With CHGNet 0.3.0 (machine-learned potential), we obtain for MgCr2O4 (space group Fd-3m) (remark: not the ground state) a G_VRH of 45.20 GPa, a polycrystalline Young's modulus (Hill) of 121.0 GPa, a second-order elastic constant C11 of 170.6 GPa, a second-order elastic constant C12 of 101.8 GPa, a second-order elastic constant C44 of 54.29 GPa and a Poisson's ratio (Hill) of 0.338.
Calculations on V2CrTa3C6 (space group C2/m) (+2.4% biaxial strain in the (100) plane) with DFT-PBE yield a DOS near E_F (about ±0.4 eV) of 0.460 states/eV per atom, a spin polarization around the Fermi energy of 9.78 % and a maximum site-projected spin moment of 1.756 Bohr magnetons.
With DFT-PBE, we obtain for Co4MnNi3 (space group P-4m2) a mean atomic volume of 11 A^3/atom.
With DFT-PBE, we obtain for MoRu2Si6 (space group Immm) a volumetric mass density of 6.386 g cm⁻³, an average nearest-neighbor distance of 2.491 angstrom, a length of lattice vector a of 3.277 angstrom, a unit-cell edge length b of 7.598 angstrom, a lattice parameter c of 9.746 angstrom and an average Ru-site bond length (10 nearest neighbors) of 2.608 angstrom.
With SevenNet-0 (machine-learned potential), we obtain for Si5VW3 (space group Imm2) (remark: without LO-TO splitting) a maximum zone-center phonon frequency (no LO-TO splitting) of 324 1/cm.
With DFT (LDA), we obtain for Br4PbSn (space group P2/m) a hole effective mass (harmonic mean over directions) of 0.876 m0.
Calculations on CMoSi (space group I4mm) (biaxial ε_∥ = +3%, (001) plane) with DFT-r2SCAN yield a mean atomic volume of 13 A^3/atom.
With PET-OMat-S (machine-learned potential), we obtain for Cs2LiBiCl6 (space group P4/mmm) a mean atomic volume of 33 A^3/atom.
With DFT-r2SCAN, we obtain for CoNiO10Zn8 (space group Cm) a maximum site-projected spin moment of 2.630 Bohr magnetons.
Calculations on O6Pb2TiZr (space group P4/mmm) with DFT-PBE (remark: doubtful) yield an electron effective mass m* of 0.28 m0.
Calculations on CdO2Zn (space group P3m1) (P = 5 GPa) with AM05 (remark: without LO-TO splitting) yield a maximum zone-center phonon frequency (no LO-TO splitting) of 578 1/cm.
Calculations on AlIn3N4 (space group Cm) with GFN1-xTB (tight binding) yield a mean atomic volume of 16 A^3/atom.
With DFT-PBE, we obtain for AgBiI4 (silver bismuth tetraiodide) (space group Imma) ([100]–[001] shear strain: +3%) (remark: doubtful) a hole effective mass (harmonic mean over directions) of 1.285 m0.
Calculations on TiSiO4 (titanium orthosilicate) (space group C2) with DFT-PBE yield a length of lattice vector a of 5.627 angstrom, a unit-cell edge length b of 9.745 angstrom, a lattice parameter c of 9.139 angstrom, a volumetric mass density of 1.855 g cm⁻³, an average nearest-neighbor distance of 1.674 angstrom and a β angle of the conventional unit cell of 90.01 degrees.
Calculations on farringtonite Mg3O8P2 (space group P21/c) ([100]–[010] shear strain: +1.5%) with DFT-PBE yield a theoretical bandgap energy of 5.1 eV.
With DFT (LDA), we obtain for GeN8Si5 (space group I-4) (under uniaxial strain of +0.75% in the [110] direction) (remark: doubtful) an electron effective mass m* of 0.60 m0.